1. inverse perovskite Sc3AlN: PET-OMat-S (machine-learned potential) volume 17 Å³/atom